DFT results

NaYbP2S6 in P-1 by r2SCAN+rVV10 -> average Bader volume of Na 10.2 Å3, average Bader volume of Yb 16.0 Å3, average Bader volume of P 10.6 Å3, average Bader volume of S 30.5 Å3
calcium uranium zirconium nitride (Ca3UZr2N6) in C2/m, No. 12 by r2SCAN -> average Bader volume of Ca 12.0 Å3, average Bader volume of U 15.9 Å3, average Bader volume of Zr 11.5 Å3, average Bader volume of N 15.0 Å3
barium germanate (BaGeO3) in P-1, No. 2 by r2SCAN -> average Bader volume of Ba 25.4 Å3, average Bader volume of Ge 8.2 Å3, average Bader volume of O 17.3 Å3
ZrCu2Zn20 intermetallic in Fd-3m, No. 227 by r2SCAN -> average Bader volume of Zr 15.2 Å3, average Bader volume of Cu 12.6 Å3, average Bader volume of Zn 14.4 Å3
Dy4PdGa12 intermetallic in Im-3m, No. 229 by r2SCAN -> average Bader volume of Dy 16.7 Å3, average Bader volume of Pd 20.6 Å3, average Bader volume of Ga 18.8 Å3
BaMgAg2In2 intermetallic in P-3m1, No. 164 by r2SCAN -> average Bader volume of Ba 31.2 Å3, average Bader volume of Mg 7.4 Å3, average Bader volume of Ag 29.4 Å3, average Bader volume of In 31.2 Å3
neodymium platinum germanide (NdPt2Ge2) in P4/nmm, No. 129 by r2SCAN -> average Bader volume of Nd 19.3 Å3, average Bader volume of Pt 22.6 Å3, average Bader volume of Ge 15.2 Å3
Ca2MgAg3Al4 intermetallic in P-4m2, No. 115 by r2SCAN -> average Bader volume of Ca 14.9 Å3, average Bader volume of Mg 7.5 Å3, average Bader volume of Ag 32.1 Å3, average Bader volume of Al 19.5 Å3
bismuth zinc fluoride (BiZnF5) in C2/c, No. 15 by r2SCAN -> average Bader volume of Bi 18.0 Å3, average Bader volume of Zn 9.9 Å3, average Bader volume of F 16.8 Å3
Mn2Co2Ir2GaAl in P-4m2, No. 115 by r2SCAN -> average Bader volume of Mn 9.9 Å3, average Bader volume of Co 12.5 Å3, average Bader volume of Ir 21.8 Å3, average Bader volume of Ga 11.2 Å3, average Bader volume of Al 5.1 Å3
Mg6ZnAl intermetallic in P-6m2, No. 187 by r2SCAN -> average Bader volume of Mg 9.4 Å3, average Bader volume of Zn 48.5 Å3, average Bader volume of Al 55.4 Å3
MgAg8Sn2 intermetallic in Immm, No. 71 by r2SCAN -> average Bader volume of Mg 6.1 Å3, average Bader volume of Ag 20.0 Å3, average Bader volume of Sn 23.4 Å3
Nb3Al2 intermetallic in P4/mbm, No. 127 by r2SCAN -> average Bader volume of Nb 18.6 Å3, average Bader volume of Al 14.1 Å3
KPdHfF7 in Pnna by r2SCAN -> average Bader volume of K 19.6 Å3, average Bader volume of Pd 14.9 Å3, average Bader volume of Hf 9.5 Å3, average Bader volume of F 14.2 Å3
Sr3GaSn2 intermetallic in Pnma, No. 62 by r2SCAN -> average Bader volume of Sr 23.3 Å3, average Bader volume of Ga 31.3 Å3, average Bader volume of Sn 51.6 Å3
Mn2Se3 in C2/m by r2SCAN -> average Bader volume of Mn 11.2 Å3, average Bader volume of Se 28.6 Å3
La4Pd3Au intermetallic in Pmm2, No. 25 by r2SCAN -> average Bader volume of La 23.6 Å3, average Bader volume of Pd 28.2 Å3, average Bader volume of Au 30.7 Å3
strontium silver germanide (Sr3Ag2Ge4) in C2/m, No. 12 by r2SCAN -> average Bader volume of Sr 20.2 Å3, average Bader volume of Ag 27.0 Å3, average Bader volume of Ge 28.9 Å3
copper magnesium vanadium oxide (CuMgV2O7) in P2/c, No. 13 by r2SCAN+U -> average Bader volume of Cu 10.6 Å3, average Bader volume of Mg 4.9 Å3, average Bader volume of V 7.3 Å3, average Bader volume of O 15.1 Å3
C18H14OS2 in P-1 by r2SCAN+rVV10 -> average Bader volume of C 10.6 Å3, average Bader volume of H 6.7 Å3, average Bader volume of O 15.0 Å3, average Bader volume of S 24.4 Å3
Tl2CdSiS4 in I-42m by r2SCAN+rVV10 -> average Bader volume of Tl 26.5 Å3, average Bader volume of Cd 19.3 Å3, average Bader volume of Si 5.9 Å3, average Bader volume of S 28.6 Å3
ScSnO2 in R-3m by r2SCAN -> average Bader volume of Sc 8.4 Å3, average Bader volume of Sn 22.9 Å3, average Bader volume of O 14.1 Å3
YAgOS in Pcca, No. 54 by r2SCAN -> average Bader volume of Ag 18.1 Å3, average Bader volume of Y 13.5 Å3, average Bader volume of O 12.5 Å3, average Bader volume of S 25.3 Å3
Au2SnSb in P4/mmm by r2SCAN -> average Bader volume of Au 24.7 Å3, average Bader volume of Sn 20.6 Å3, average Bader volume of Sb 22.5 Å3
Sc2HfZnN in P4/mmm by r2SCAN -> average Bader volume of Sc 11.6 Å3, average Bader volume of Hf 17.9 Å3, average Bader volume of Zn 29.1 Å3, average Bader volume of N 13.2 Å3
Na2Fe(CO3)(PO4) in P21/m, No. 11 by r2SCAN+U -> average Bader volume of Na 8.6 Å3, average Bader volume of Fe 8.0 Å3, average Bader volume of C 3.4 Å3, average Bader volume of P 2.8 Å3, average Bader volume of O 16.3 Å3
LaTa2Al4 intermetallic in I4/mmm, No. 139 by r2SCAN -> average Bader volume of La 21.4 Å3, average Bader volume of Ta 21.1 Å3, average Bader volume of Al 17.9 Å3
PdTiSe2 in C2/m by r2SCAN+rVV10 -> average Bader volume of Pd 19.7 Å3, average Bader volume of Ti 10.4 Å3, average Bader volume of Se 28.4 Å3
SrGeO3 in P212121 by r2SCAN -> average Bader volume of Sr 17.6 Å3, average Bader volume of Ge 7.8 Å3, average Bader volume of O 16.5 Å3
Mg3Ga2Al2 intermetallic in Immm, No. 71 by r2SCAN -> average Bader volume of Mg 7.1 Å3, average Bader volume of Ga 32.5 Å3, average Bader volume of Al 22.0 Å3
SrMg9Zn2 intermetallic in I41/amd, No. 141 by r2SCAN -> average Bader volume of Sr 23.6 Å3, average Bader volume of Mg 14.7 Å3, average Bader volume of Zn 55.9 Å3
MgV2O2F6 in C2, No. 5 by r2SCAN+U -> average Bader volume of Mg 5.4 Å3, average Bader volume of V 7.0 Å3, average Bader volume of O 13.8 Å3, average Bader volume of F 14.8 Å3